DFT results

formula  case  theory  remark  E_seg at the most stable segregation site, relative to a substitutional site in bulk TaN (negative if bound) [eV]
Si-for-Ta substitution at the (10-11) twin interface in WC-type TaN  areal solute density 1/0.90 nm⁻²  RPBE  not checked against measurements  -1.13